compound; space group; theory; layer exfoliation energy [meV Å⁻²]
Si₂O₃ClF; P3; r²SCAN+rVV10; 6.5